MgHfN2 (R-3m, no. 166), P = 2.5 GPa
functional: DFT (PBEsol)
lowest zone-center optical phonon frequency (negative if imaginary): 166.8 cm-1

BiTeF (P3m1, no. 156), uniaxial strain ε = +1.6% along [11-20]
functional: r²SCAN+D3(BJ)
remark: without LO-TO splitting
ω_max(Γ): 178 cm-1